DFT results

Q: What does DFT (LDA) give for YTaBr7Cl (space group P1)?
A: The energy of mixing from YTaCl8 and YTaBr8 in the P2 structure is -0.412 meV/atom and the hole mass (harmonic mean over directions) is 1.158 m_e.